Within HSE06, the C interstitial (C_i) in w-aluminum nitride (charge +1, spin 1/2, about Cs symmetry, nucleus: Al with 4 N at 1.86 to 1.90 Å, 4.46 Å from the atom with the most spin, mean of 2 alike) is found to have a ∫(ρ↑ − ρ↓) dV over the atom's Voronoi cell of 0.002 electrons, a s-orbital spin population in the atom's PAW sphere of 0.001 electrons and an integrated p spin density inside the atomic PAW sphere of 0.001 electrons.

the tin–tungsten neutral-atom pair in isolation (lowest electronic state found, relative to the separated-atom limit) was studied in scalar-relativistic Hartree-Fock (remark: not checked against measurements), where its pair potential V(r) at r = 0.4 Å equals 8166.3 eV, its pair potential V(r) at r = 0.45 Å equals 5634.3 eV, its pair potential V(r) at r = 0.5 Å equals 4008.4 eV, its pair potential V(r) at r = 0.6 Å equals 2186.9 eV, its pair potential V(r) at r = 0.7 Å equals 1255.8 eV and its pair potential V(r) at r = 0.8 Å equals 740.2 eV.

Within r2SCAN, an O vacancy (VO) in zirconium silicate in I4_1/amd (defect charge of +2) is found to have a q_Bader(Zr) for one atom 2.3 Å from the defect center of 2.72 e, a q_Bader(O) for one atom 2.3 Å from the defect center of -1.50 e, a q_Bader(Zr) for one atom 2.4 Å from the defect center of 2.75 e, a q_Bader(O) for one atom 2.5 Å from the defect center of -1.52 e, a q_Bader(Si) for one atom 2.5 Å from the defect center of 3.16 e and an O Bader charge averaged over 4 atoms located 2.7 Å from the center of the defect of -1.48 e.

Within HSE06 on r2SCAN geometries, an O atom (bonded to 2 In and 2 Zn; 3.13 Å from the defect) at an O vacancy (charge +2; the missing O was bonded to 3 In and 1 Zn; nearest metals In at 2.4 Å, In at 2.4 Å, In at 2.5 Å, Zn at 2.5 Å and Zn at 3.2 Å) in amorphous phase of In-Ga-Zn-O with 4:1:1 cation stoichiometry (remark: such values missed their lab check; a learned potential made the glass) is found to have a NQCC C_Q for ¹⁷O of 2.74 MHz.

HBr on the hydroxylated (001) facet of monoclinic-phase HfO2 bearing 7.6 bridging OH nm⁻² (coverage 0.95 per nm², reacted: split into Br (on Hf) and H (on O), 1 Br-H bond opened) was studied in ωB97M-V//r2SCAN+rVV10 (remark: not checked against measurements; other products may be lower), where its reactive adsorption energy relative to the gas-phase molecule (negative = exothermic) equals -1.77 eV.

Within r2SCAN+rVV10//rev-vdW-DF2, an adsorbed layer of C6H6 on Si-terminated C54-TiSi2(111) (1.82 nm² surface supercell) (remark: not checked against measurements; a forced packing, past saturation) is found to have a mean adsorption energy (per adsorbate, negative for favorable adsorption) at a surface density of 4.4 nm⁻² of 1.16 eV.

Within rev-vdW-DF2, adsorbed AlF on the (211) surface of rhodium (1.07 nm² surface supercell) (remark: not checked against measurements) is found to have a mean adsorption energy (per adsorbate, negative for favorable adsorption) at a surface density of 0.9 nm⁻² of -3.83 eV, a mean adsorption energy (per adsorbate, negative for favorable adsorption) at a surface density of 5.6 nm⁻² of -4.01 eV and a mean adsorption energy (per adsorbate, negative for favorable adsorption) at a surface density of 11.2 nm⁻² of -3.78 eV.

Within rev-vdW-DF2//r2SCAN+rVV10, the etch step (*N)3SiF + H2O(g) → (*N)2SiF(OH) + *NH (H2O breaking the Si-N back bond) on amorphous Si3N4 with 4.3 NH2 and 4.3 NH per nm² (at the Si that starts bonded to F at 1.61, N at 1.74, N at 1.74 and N at 1.75 Å, whose 1.74 Å bond breaks, 1.16 nm² cell) (remark: not checked against measurements; its edge-sharing tetrahedra may be unusually reactive; one patch of a glass that a learned potential made; one site of one small amorphous model; the surface is metastable, as it has a lower form) is found to have a product energy relative to the separated reactants of -0.63 eV.